Calculated properties

According to hybrid DFT (HSE06), Cu2BeGeS4 in I-42m, tetragonal has a lattice contribution to the thermal conductivity at 300 K, maximum over all directions (Boltzmann transport, HSE06) of 8.83 W/(m·K).
At the hybrid DFT (HSE06) level, CuInAl4S8 in R3m, rhombohedral shows a lattice contribution to the thermal conductivity at 300 K, maximum over all directions (Boltzmann transport, HSE06) of 4.99 W/(m·K).
According to hybrid DFT (HSE06), Y2BeO4 in Pnma, orthorhombic (temperature: 300) has a lattice contribution to the thermal conductivity at 300 K, maximum over all directions (Boltzmann transport, HSE06) of 5.24 W/(m·K), a mean phonon thermal conductivity κph at 300 K for isotopically pure material (Boltzmann transport, HSE06) of 4.16 W/(m·K), a four-phonon scattering fraction for heat-carrying phonons at 300 K (BTE, HSE06) of 13.8 %, a phonon mean-free-path at a normalised accumulated thermal conductivity of 0.5 at 300 K (Peierls–Boltzmann equation, HSE06) of 28.0 nm, a lattice contribution to the a-axis thermal conductivity at 300 K (HSE06 + BTE) of 3.58 W/(m·K) and a BTE-calculated LTC along the b axis at 300 K using HSE06 of 5.24 W/(m·K).
According to hybrid DFT (HSE06), Ga2AlN3 in Cmc2_1, orthorhombic (temperature: 300) has a lattice contribution to the thermal conductivity at 300 K, maximum over all directions (Boltzmann transport, HSE06) of 125.81 W/(m·K), a mean phonon thermal conductivity κph at 300 K for isotopically pure material (Boltzmann transport, HSE06) of 127.87 W/(m·K), a four-phonon scattering fraction for heat-carrying phonons at 300 K (BTE, HSE06) of 2.5 %, a phonon mean-free-path at a normalised accumulated thermal conductivity of 0.5 at 300 K (Peierls–Boltzmann equation, HSE06) of 663.4 nm, a lattice contribution to the a-axis thermal conductivity at 300 K (HSE06 + BTE) of 114.99 W/(m·K) and a BTE-calculated LTC along the b axis at 300 K using HSE06 of 121.13 W/(m·K).
According to hybrid DFT (HSE06), stannite Cu2ZnGeSe4 (temperature: 300) has a lattice contribution to the thermal conductivity at 300 K, maximum over all directions (Boltzmann transport, HSE06) of 6.10 W/(m·K), a mean phonon thermal conductivity κph at 300 K for isotopically pure material (Boltzmann transport, HSE06) of 5.91 W/(m·K), a four-phonon scattering fraction for heat-carrying phonons at 300 K (BTE, HSE06) of 14.0 %, a phonon mean-free-path at a normalised accumulated thermal conductivity of 0.5 at 300 K (Peierls–Boltzmann equation, HSE06) of 161.6 nm, a lattice contribution to the a-axis thermal conductivity at 300 K (HSE06 + BTE) of 6.10 W/(m·K) and a BTE-calculated LTC along the b axis at 300 K using HSE06 of 6.10 W/(m·K). Measurements on Cu2ZnGeSe4 (phase not stated) find a thermal conductivity of 3.21 W/(m K) (300 K).
According to hybrid DFT (HSE06), wurtzite GaAs in P6_3mc, hexagonal has a lattice contribution to the thermal conductivity at 300 K, maximum over all directions (Boltzmann transport, HSE06) of 38.52 W/(m·K).
At the hybrid DFT (HSE06) level, SrSc2O4 in Fd-3m, cubic shows a lattice contribution to the thermal conductivity at 300 K, maximum over all directions (Boltzmann transport, HSE06) of 8.10 W/(m·K).
At the hybrid DFT (HSE06) level, CaCdSeS in P3m1, trigonal (temperature: 300) shows a lattice contribution to the thermal conductivity at 300 K, maximum over all directions (Boltzmann transport, HSE06) of 4.19 W/(m·K), a mean phonon thermal conductivity κph at 300 K for isotopically pure material (Boltzmann transport, HSE06) of 3.52 W/(m·K), a four-phonon scattering fraction for heat-carrying phonons at 300 K (BTE, HSE06) of 16.1 %, a phonon mean-free-path at a normalised accumulated thermal conductivity of 0.5 at 300 K (Peierls–Boltzmann equation, HSE06) of 16.6 nm, a lattice contribution to the a-axis thermal conductivity at 300 K (HSE06 + BTE) of 4.19 W/(m·K) and a BTE-calculated LTC along the b axis at 300 K using HSE06 of 4.19 W/(m·K).
According to hybrid DFT (HSE06), cristobalite-type BAsO4 in I-4 (temperature: 300) has a lattice contribution to the thermal conductivity at 300 K, maximum over all directions (Boltzmann transport, HSE06) of 43.46 W/(m·K), a mean phonon thermal conductivity κph at 300 K for isotopically pure material (Boltzmann transport, HSE06) of 40.37 W/(m·K), a four-phonon scattering fraction for heat-carrying phonons at 300 K (BTE, HSE06) of 13.0 %, a phonon mean-free-path at a normalised accumulated thermal conductivity of 0.5 at 300 K (Peierls–Boltzmann equation, HSE06) of 73.5 nm, a lattice contribution to the a-axis thermal conductivity at 300 K (HSE06 + BTE) of 43.46 W/(m·K) and a BTE-calculated LTC along the b axis at 300 K using HSE06 of 43.46 W/(m·K).
At the hybrid DFT (HSE06) level, CuHg2BS4 in I-4, tetragonal (temperature: 300) shows a lattice contribution to the thermal conductivity at 300 K, maximum over all directions (Boltzmann transport, HSE06) of 1.12 W/(m·K), a mean phonon thermal conductivity κph at 300 K for isotopically pure material (Boltzmann transport, HSE06) of 1.06 W/(m·K), a four-phonon scattering fraction for heat-carrying phonons at 300 K (BTE, HSE06) of 26.0 %, a phonon mean-free-path at a normalised accumulated thermal conductivity of 0.5 at 300 K (Peierls–Boltzmann equation, HSE06) of 38.0 nm, a lattice contribution to the a-axis thermal conductivity at 300 K (HSE06 + BTE) of 1.12 W/(m·K) and a BTE-calculated LTC along the b axis at 300 K using HSE06 of 1.12 W/(m·K).
At the hybrid DFT (HSE06) level, Cu2HgSiTe2Se2 in C2, monoclinic (temperature: 300) shows a lattice contribution to the thermal conductivity at 300 K, maximum over all directions (Boltzmann transport, HSE06) of 1.74 W/(m·K), a mean phonon thermal conductivity κph at 300 K for isotopically pure material (Boltzmann transport, HSE06) of 1.59 W/(m·K), a four-phonon scattering fraction for heat-carrying phonons at 300 K (BTE, HSE06) of 19.3 %, a phonon mean-free-path at a normalised accumulated thermal conductivity of 0.5 at 300 K (Peierls–Boltzmann equation, HSE06) of 75.2 nm, a lattice contribution to the a-axis thermal conductivity at 300 K (HSE06 + BTE) of 1.46 W/(m·K) and a BTE-calculated LTC along the b axis at 300 K using HSE06 of 1.74 W/(m·K).
According to hybrid DFT (HSE06), MgZn2S3 in Cmc2_1, orthorhombic (temperature: 300) has a lattice contribution to the thermal conductivity at 300 K, maximum over all directions (Boltzmann transport, HSE06) of 16.65 W/(m·K), a mean phonon thermal conductivity κph at 300 K for isotopically pure material (Boltzmann transport, HSE06) of 15.92 W/(m·K), a four-phonon scattering fraction for heat-carrying phonons at 300 K (BTE, HSE06) of 9.7 %, a phonon mean-free-path at a normalised accumulated thermal conductivity of 0.5 at 300 K (Peierls–Boltzmann equation, HSE06) of 283.1 nm, a lattice contribution to the a-axis thermal conductivity at 300 K (HSE06 + BTE) of 14.43 W/(m·K) and a BTE-calculated LTC along the b axis at 300 K using HSE06 of 15.32 W/(m·K).
According to hybrid DFT (HSE06), YSbO4 in P-1, triclinic (temperature: 300) has a lattice contribution to the thermal conductivity at 300 K, maximum over all directions (Boltzmann transport, HSE06) of 6.24 W/(m·K), a mean phonon thermal conductivity κph at 300 K for isotopically pure material (Boltzmann transport, HSE06) of 5.49 W/(m·K), a four-phonon scattering fraction for heat-carrying phonons at 300 K (BTE, HSE06) of 6.6 %, a phonon mean-free-path at a normalised accumulated thermal conductivity of 0.5 at 300 K (Peierls–Boltzmann equation, HSE06) of 34.5 nm, a lattice contribution to the a-axis thermal conductivity at 300 K (HSE06 + BTE) of 6.04 W/(m·K) and a BTE-calculated LTC along the b axis at 300 K using HSE06 of 5.87 W/(m·K).
According to hybrid DFT (HSE06), Cu2HgSiTe3Se in Cm, monoclinic has a lattice contribution to the thermal conductivity at 300 K, maximum over all directions (Boltzmann transport, HSE06) of 1.78 W/(m·K).
At the hybrid DFT (HSE06) level, MgZnSnO4 in Imma, orthorhombic shows a lattice contribution to the thermal conductivity at 300 K, maximum over all directions (Boltzmann transport, HSE06) of 23.07 W/(m·K).
According to hybrid DFT (HSE06), NaGe3P3 in Pmc2_1, orthorhombic has a lattice contribution to the thermal conductivity at 300 K, maximum over all directions (Boltzmann transport, HSE06) of 8.77 W/(m·K).
At the hybrid DFT (HSE06) level, GaZrSe in P4/nmm, tetragonal (temperature: 300, grain: 1) (remark: without scattering by electrons; metallic, and in good metals electrons carry most of the heat; the lattice part leaves out scattering by electrons, so may be too high) shows a lattice contribution to the thermal conductivity at 300 K, maximum over all directions (Boltzmann transport, HSE06) of 13.82 W/(m·K), a mean phonon thermal conductivity κph at 300 K for isotopically pure material (Boltzmann transport, HSE06) of 11.70 W/(m·K), a lattice contribution to the a-axis thermal conductivity at 300 K (HSE06 + BTE) of 13.82 W/(m·K), a BTE-calculated LTC along the b axis at 300 K using HSE06 of 13.82 W/(m·K) and a c-axis κl at T = 300 K obtained by solving the BTE at the HSE06 level of 5.17 W/(m·K).
According to hybrid DFT (HSE06), HgZnO2 in R-3m, rhombohedral has a lattice contribution to the thermal conductivity at 300 K, maximum over all directions (Boltzmann transport, HSE06) of 10.72 W/(m·K).
At the hybrid DFT (HSE06) level, Ag2ZnSiTeS3 in Cm, monoclinic (temperature: 300) shows a lattice contribution to the thermal conductivity at 300 K, maximum over all directions (Boltzmann transport, HSE06) of 1.12 W/(m·K), a mean phonon thermal conductivity κph at 300 K for isotopically pure material (Boltzmann transport, HSE06) of 1.00 W/(m·K), a four-phonon scattering fraction for heat-carrying phonons at 300 K (BTE, HSE06) of 23.4 %, a phonon mean-free-path at a normalised accumulated thermal conductivity of 0.5 at 300 K (Peierls–Boltzmann equation, HSE06) of 23.9 nm, a lattice contribution to the a-axis thermal conductivity at 300 K (HSE06 + BTE) of 1.07 W/(m·K) and a BTE-calculated LTC along the b axis at 300 K using HSE06 of 1.12 W/(m·K).
According to hybrid DFT (HSE06), Mg2SeS in R-3m, rhombohedral (temperature: 300) has a lattice contribution to the thermal conductivity at 300 K, maximum over all directions (Boltzmann transport, HSE06) of 5.11 W/(m·K), a mean phonon thermal conductivity κph at 300 K for isotopically pure material (Boltzmann transport, HSE06) of 5.23 W/(m·K), a four-phonon scattering fraction for heat-carrying phonons at 300 K (BTE, HSE06) of 12.1 %, a phonon mean-free-path at a normalised accumulated thermal conductivity of 0.5 at 300 K (Peierls–Boltzmann equation, HSE06) of 14.1 nm, a lattice contribution to the a-axis thermal conductivity at 300 K (HSE06 + BTE) of 5.11 W/(m·K) and a BTE-calculated LTC along the b axis at 300 K using HSE06 of 5.11 W/(m·K).
At the hybrid DFT (HSE06) level, Hg2ZnSe3 in Imm2 (temperature: 300) (remark: k-mesh untested) shows a lattice contribution to the thermal conductivity at 300 K, maximum over all directions (Boltzmann transport, HSE06) of 1.66 W/(m·K), a mean phonon thermal conductivity κph at 300 K for isotopically pure material (Boltzmann transport, HSE06) of 1.31 W/(m·K), a lattice contribution to the a-axis thermal conductivity at 300 K (HSE06 + BTE) of 1.66 W/(m·K), a BTE-calculated LTC along the b axis at 300 K using HSE06 of 1.07 W/(m·K) and a c-axis κl at T = 300 K obtained by solving the BTE at the HSE06 level of 1.19 W/(m·K).
At the hybrid DFT (HSE06) level, Mg2TaN3 in Cmc2_1, orthorhombic shows a lattice contribution to the thermal conductivity at 300 K, maximum over all directions (Boltzmann transport, HSE06) of 36.09 W/(m·K).
At the hybrid DFT (HSE06) level, MgSnP2 in I-42d, tetragonal shows a lattice contribution to the thermal conductivity at 300 K, maximum over all directions (Boltzmann transport, HSE06) of 22.43 W/(m·K).
At the HSE06+D3 level, InSbS4 in P2/m, monoclinic (temperature: 300) shows a lattice contribution to the thermal conductivity at 300 K, maximum over all directions (Boltzmann transport, HSE06) of 11.89 W/(m·K), a mean phonon thermal conductivity κph at 300 K for isotopically pure material (Boltzmann transport, HSE06) of 8.43 W/(m·K), a four-phonon scattering fraction for heat-carrying phonons at 300 K (BTE, HSE06) of 4.7 %, a phonon mean-free-path at a normalised accumulated thermal conductivity of 0.5 at 300 K (Peierls–Boltzmann equation, HSE06) of 54.9 nm, a lattice contribution to the a-axis thermal conductivity at 300 K (HSE06 + BTE) of 10.94 W/(m·K) and a BTE-calculated LTC along the b axis at 300 K using HSE06 of 11.89 W/(m·K).
At the hybrid DFT (HSE06) level, Mg2GaSbO6 in R3, rhombohedral (temperature: 300) shows a lattice contribution to the thermal conductivity at 300 K, maximum over all directions (Boltzmann transport, HSE06) of 12.77 W/(m·K), a mean phonon thermal conductivity κph at 300 K for isotopically pure material (Boltzmann transport, HSE06) of 11.86 W/(m·K), a four-phonon scattering fraction for heat-carrying phonons at 300 K (BTE, HSE06) of 4.2 %, a phonon mean-free-path at a normalised accumulated thermal conductivity of 0.5 at 300 K (Peierls–Boltzmann equation, HSE06) of 65.8 nm, a lattice contribution to the a-axis thermal conductivity at 300 K (HSE06 + BTE) of 11.26 W/(m·K) and a BTE-calculated LTC along the b axis at 300 K using HSE06 of 11.26 W/(m·K).
According to hybrid DFT (HSE06), Cu2CdSiSe4 in Pmn21 has a lattice contribution to the thermal conductivity at 300 K, maximum over all directions (Boltzmann transport, HSE06) of 3.28 W/(m·K) and an increase in lattice thermal conductivity on isotopic purification at 300 K (HSE06) of 1.34 %.
According to hybrid DFT (HSE06), NaLuO2 in R-3m, rhombohedral (temperature: 300) has a lattice contribution to the thermal conductivity at 300 K, maximum over all directions (Boltzmann transport, HSE06) of 12.71 W/(m·K), a mean phonon thermal conductivity κph at 300 K for isotopically pure material (Boltzmann transport, HSE06) of 9.92 W/(m·K), a four-phonon scattering fraction for heat-carrying phonons at 300 K (BTE, HSE06) of 8.8 %, a phonon mean-free-path at a normalised accumulated thermal conductivity of 0.5 at 300 K (Peierls–Boltzmann equation, HSE06) of 32.3 nm, a lattice contribution to the a-axis thermal conductivity at 300 K (HSE06 + BTE) of 12.71 W/(m·K) and a BTE-calculated LTC along the b axis at 300 K using HSE06 of 12.71 W/(m·K).
At the hybrid DFT (HSE06) level, CuGeAsTe in Pmn21 (temperature: 300) (remark: without scattering by electrons; metallic, and in good metals electrons carry most of the heat; the lattice part leaves out scattering by electrons, so may be too high) shows a lattice contribution to the thermal conductivity at 300 K, maximum over all directions (Boltzmann transport, HSE06) of 10.05 W/(m·K), a mean phonon thermal conductivity κph at 300 K for isotopically pure material (Boltzmann transport, HSE06) of 8.67 W/(m·K), a lattice contribution to the a-axis thermal conductivity at 300 K (HSE06 + BTE) of 10.05 W/(m·K), a BTE-calculated LTC along the b axis at 300 K using HSE06 of 7.52 W/(m·K) and a c-axis κl at T = 300 K obtained by solving the BTE at the HSE06 level of 7.93 W/(m·K).
According to hybrid DFT (HSE06), 4H-ZnS in P6_3mc, hexagonal has a lattice contribution to the thermal conductivity at 300 K, maximum over all directions (Boltzmann transport, HSE06) of 31.18 W/(m·K).
At the hybrid DFT (HSE06) level, Zn2Te3O8 in C2/c shows a lattice contribution to the thermal conductivity at 300 K, maximum over all directions (Boltzmann transport, HSE06) of 2.03 W/(m·K).
According to hybrid DFT (HSE06), BaSm2O4 in Pnma, orthorhombic has a lattice contribution to the thermal conductivity at 300 K, maximum over all directions (Boltzmann transport, HSE06) of 5.75 W/(m·K).
According to hybrid DFT (HSE06), Na2CdSnS4 in I-4, tetragonal has a lattice contribution to the thermal conductivity at 300 K, maximum over all directions (Boltzmann transport, HSE06) of 2.52 W/(m·K).